DFT results

With HSE06+D3, we obtain for Zn₂TeSe (space group P-4m2) a calculated bandgap energy of 2.03 eV. Measurements on ZnSe0.5Te0.5 (alloy, F-43m) find a band gap of 2.12 eV.